DFT results

r2SCAN + Boltzmann transport with a constant mean free path gives Ta3Ru5B2 (tantalum ruthenium boride) (P4/mbm, #127) (r2SCAN-relaxed structure) (remark: this method missed its lab check; so anisotropic that a polycrystal's value can lie far from the mean) an initial slope dρ_H/dB of the ordinary Hall resistivity for B ∥ a at 295 K (negative if electron-like) of -6.79 ×10⁻¹⁰ m³/C, a low-field ordinary Hall coeff. (295 K, B ∥ c, n-type negative) of 101 ×10⁻¹⁰ m³/C and a direction-averaged ordinary low-field Hall coefficient R_H at 295 K (negative for electrons) of 29.0 ×10⁻¹⁰ m³/C.
PBEsol + Boltzmann transport with a constant mean free path gives TaH2 (Fm-3m) (r2SCAN structure) (remark: the same calculation in r2SCAN missed its lab check) an ordinary Hall coefficient for ω_cτ ≪ 1 at 295 K (R_H < 0 for electrons) of -1.72 ×10⁻¹⁰ m³/C.
LAK + Boltzmann transport with a constant relaxation time predicts that MgGa2 (Pbam) (r2SCAN structure, axes c < a < b) (remark: the same calculation in r2SCAN missed its lab check on Hall coefficients for a constant mean free path; so anisotropic that a polycrystal's value can lie far from the mean) has an initial slope dρ_H/dB of the ordinary Hall resistivity for B ∥ a at 295 K (negative if electron-like) of 1.42 ×10⁻¹⁰ m³/C, an initial slope dρ_H/dB of the ordinary Hall resistivity for B ∥ b at 295 K (negative if electron-like) of -0.005 ×10⁻¹⁰ m³/C, a low-field ordinary Hall coeff. (295 K, B ∥ c, n-type negative) of 8.09 ×10⁻¹⁰ m³/C and a direction-averaged ordinary low-field Hall coefficient R_H at 295 K (negative for electrons) of 3.17 ×10⁻¹⁰ m³/C.
PBEsol + Boltzmann transport with a constant relaxation time predicts that Pt5InAs (platinum indium arsenide) (P4/mmm, #123) (r2SCAN-relaxed structure) (remark: the same calculation in r2SCAN missed its lab check on Hall coefficients for a constant mean free path; a component's sign depends on the scattering that is assumed) has an initial slope dρ_H/dB of the ordinary Hall resistivity for B ∥ a at 295 K (negative if electron-like) of 13.1 ×10⁻¹⁰ m³/C, a low-field ordinary Hall coeff. (295 K, B ∥ c, n-type negative) of 4.20 ×10⁻¹⁰ m³/C and a direction-averaged ordinary low-field Hall coefficient R_H at 295 K (negative for electrons) of 10.2 ×10⁻¹⁰ m³/C.